First-principles data

1. Na3H2F (Immm): PBE0-1/3+SOC compression modulus 31 GPa
2. HgCd4STe4 (R3m, rhombohedral), -0.8% equibiaxial strain in (0001): PBEsol lowest zone-center optical phonon frequency (negative if imaginary) 17.70 1/cm
3. Ga4AlAs5 (I-4, tetragonal): r²SCAN+D4 (remark: doubtful: it includes the strain energy of another functional's geometry) heat of formation -0.48 eV per atom
4. WNb3C3 (R3m, rhombohedral): MS0 volume 12.0 Å³/atom
5. GeSi2 (Imma, orthorhombic), -3% (001) biaxial strain, out-of-plane dimension fixed: r2SCAN strain energy per atom 27.09 meV per atom, average in-plane stress (tensile positive) -7.270 GPa
6. ZrSiN2O (Cc): PBEsol heat of formation -1.90 eV per atom
7. InSnSb (F-43m, cubic), at the lattice parameters of AgSnSb: r2SCAN avg. NN distance rNN 2.948 angstrom, avg. NN distance at the In site (8 neighbors) 2.948 angstrom
8. VNO (P2_1/c, monoclinic): PET-MAD-S 1.6 (machine-learned potential) volume 9.0 Å³/atom
9. Be2Mg2SeTe3 (R3m, rhombohedral): PET-OMat-S (machine-learned potential) volume 26.6 Å³/atom
10. PdPbF6 (R-3, rhombohedral), +2% equibiaxial strain in (0001): PBEsol (remark: doubtful: two programs disagree under PBEsol) volume 16.7 Å³/atom
11. TiSn3C4 (P3m1, trigonal): PBEsol harmonic mean of the directional hole effective masses 0.444 m_e, Voigt–Reuss–Hill shear modulus 71.40 GPa, Young's modulus (Voigt–Reuss–Hill average) 183.7 GPa, C11 263.1 GPa, C12 102.0 GPa
12. Ba2SrCaTe4 (I4/mmm): r²SCAN+D3(BJ) (remark: doubtful) conduction-band effective mass 0.37 m_e
13. Ru2CuAl (Fm-3m): r2SCAN heat of formation -0.10 eV per atom
14. ZrIr2Zn (P4/mmm, tetragonal), +1.5% equibiaxial strain in (110): LDA volume 15.1 Å³/atom
15. Sn5CdS6 (C2/m, monoclinic), at the lattice parameters of Pb5CdS6: GW (G0W0@r²SCAN) calculated min. direct gap 0.829 eV
16. SnTaNbO6 (Cm): PBEsol heat of formation -2.44 eV per atom